First-principles data

MgTiB4 (Pmmm) was studied in r2SCAN (remark: doubtful: it includes the strain energy of another functional's geometry), where its mixing energy relative to MgB2 and TiB2 in the P6/mmm structure equals 57.48 meV per atom.